Computed values

1. SSeSn, two-dimensional structure: optB88-vdW (remark: doubtful) electron affinity 5.50 eV